DFT results

formula	symmetry	functional	remark	result
Pt4CuZn5	P4/mmm	r2SCAN	-	PDOS(EF) of platinum 5d orbitals per eV per atom of Pt 0.20; PDOS(EF) of copper 3d orbitals per eV per atom of Cu 0.067; PDOS(EF) of zinc 3d orbitals per eV per atom of Zn 0.009
PdPtAuTe4	Imma, orthorhombic	r2SCAN+rVV10	-	average Bader charge of Pd -0.13 e; average Bader charge of Pt -0.39 e; average Bader charge of Au -0.33 e; average Bader charge of Te 0.21 e
Sr3Pd2	R-3, rhombohedral	r2SCAN	metallic, and in good metals electrons carry most of the heat	Pugh ratio (K/G) 1.92; vl 3.18 km s⁻¹; vt 1.77 km s⁻¹; average speed of sound 1.97 km s⁻¹; Debye temperature 186 K; minimum lattice thermal conductivity 0.38 W/m-K
SrMnSn	P4/nmm, tetragonal	r2SCAN	-	minimum Mn–Sn interatomic distance 2.85 Å; minimum Sr–Sn interatomic distance 3.42 Å